{"formula": "Re grain boundary diffusion along the Σ9 (221)[11̄0] symmetric tilt boundary in fcc Ir", "xc": "RPBE", "remark": "the same calculation in r2SCAN missed its lab check", "Ea along [11̄0], with any defect formation energy included [eV]": 3.24, "Ea along [114̄], with any defect formation energy included [eV]": 3.24}
{"formula": "MgZnO₂ (Pmc21) with 6.25% of the Mg sites occupied by Ce (1.3×10²¹ cm⁻³)", "case": "ordered-alloy model without spin-orbit coupling, periodic arrangement of neutral dopant atoms, undoped bulk r2SCAN cell dimensions", "xc": "LAK on r2SCAN geometries", "remark": "not checked against measurements", "electron Fermi energy referenced to the conduction band edge [eV]": 1.038}
{"formula": "θ-aluminum oxide", "case": "substitutional Ga on the Al site adjacent to substitutional Hf on the Al site, ground-state configuration in each charge state", "xc": "DD-r2SCAN", "remark": "not checked against measurements", "Ω_rel for q = +1 with EF at the valence-band maximum [Å³]": 13.2, "defect relaxation volume in charge state +1 at EF = E_CBM [Å³]": 20.4, "gradient of formation energy against tensile biaxial strain, (001) plane, charge +1, p-type limit (EF at VBM) [meV/%]": -286, "first derivative of the defect formation energy with respect to tensile strain, [100] uniaxial stress, q = +1, Fermi level pinned at the top of the valence band [meV/%]": -65}
{"formula": "zinc-blende silicon carbide", "case": "substitutional B on the C site adjacent to substitutional B on the Si site, 3C polytype, charge +1, spin 1/2, about Cs symmetry, nucleus: C with 4 Si at 1.87 to 1.89 Å, 3.1 Å from the atom with the most spin, mean of 2 alike", "xc": "DFT-HSE06", "remark": "probably depends on the cell's size", "¹³C Fermi contact term a [MHz]": 1.85, "¹³C anisotropic hyperfine parameter b (A∥ = a + 2b) [MHz]": 2.53, "Voronoi atomic spin population ρ [electrons]": 0.022, "atomic s spin population ρs (PAW sphere) [electrons]": 0.001, "PAW-sphere p spin population of the atom [electrons]": 0.013}
{"formula": "an O vacancy near the interface of Al2O3 on As-terminated In0.5Ga0.5As(001)", "case": "5.2 Å into the amorphous Al2O3 from interface 2, the lower As-terminated (001) face of In0.5Ga0.5As against Al2O3, at a site bonded to 3 Al", "xc": "DFT-HSE06", "remark": "one site in one model", "net spin magnetic moment in charge state 0 [μ_B]": 0.00, "d(Al–Al), shortest across the vacancy in the 0 charge state [Å]": 2.53}
{"formula": "amorphous oxide with a metal composition of In:Ga:Zn = 1:3:6", "case": "O atom (neighbours Zn at 1.90 Å (which has 3 O), Zn at 1.97 Å (4 O), Zn at 2.02 Å (4 O), Zn at 2.05 Å (4 O); 2.74 Å from the defect) at an O vacancy (charge +2; the missing O was bonded to 1 Ga and 3 Zn; nearest metals Zn at 2.3 Å, Zn at 2.5 Å, Zn at 2.6 Å, Ga at 2.8 Å and Zn at 3.2 Å), spectral broadening 1 eV, measured ZnO peak used as the energy calibration standard", "xc": "LAK with a full core hole on r2SCAN geometries", "remark": "such values missed their lab check; a learned potential made the glass; includes a lasting rearrangement of the glass", "O K-edge absorption onset at a cross section of 0.25 Mb [eV]": 531.96, "spectral centroid Ec of the oxygen K-edge absorption in the range 528 to 548 eV [eV]": 538.25, "energy position of peak 1 of 2 in the O K-edge X-ray absorption near-edge structure [eV]": 534.0, "position of the 2nd of 2 oxygen K-edge absorption peaks [eV]": 537.0}
{"formula": "Ru(CH₂CHCH₂)₂(cod)(g) + Al(CH₃)₃(g) → Ru(CH₂CHCH₂)(CH₃)(cod)(g) + Al(CH₂CHCH₂)(CH₃)₂(g)", "case": "cod: 1,5-cyclooctadiene", "xc": "ωB97X-D3(BJ)", "first reactant's reacting Ru–C bond length [Å]": 2.17, "Mayer bond order in reactant 1 of the Ru–C bond involved in the reaction": 1.85, "atomic charge of Ru in the first reactant from Hirshfeld population analysis [e]": 0.40, "R_Al–C (reacting bond in reactant 2) [Å]": 1.96, "second-reactant Mayer bond order for the Al–C bond that undergoes reaction": 1.05, "Hirshfeld charge of the aluminum atom in the second reactant [e]": 0.59}
{"formula": "cubic indium(III) oxide", "case": "substitutional Ag on the In site, indium site having 6 oxygen neighbours, mean distance 2.18 Å, excess of spin-up over spin-down worth 0 μB at charge +2 and 1 μB at charge +1", "xc": "HSE06 + one-dimensional multiphonon theory", "remark": "a lower electronic state was found; the host also self-traps holes; the repulsion is overstated; such values missed their lab check badly, and real capture can be far faster", "hole trapping cross-section at 300 K, direct multiphonon mechanism, trap charge +1 before capture [cm²]": 6.9e-22, "hole trapping cross-section at 150 K, direct multiphonon mechanism, trap charge +1 before capture [cm²]": 1.1e-23, "hole trapping cross-section at 450 K, direct multiphonon mechanism, trap charge +1 before capture [cm²]": 5e-21, "hole capture coefficient Cp at 300 K by direct multiphonon capture, initial charge state +1 [cm³/s]": 3.6e-15, "local Arrhenius activation energy of the cross-section for capturing a hole at charge +1, near 300 K [eV]": 0.14}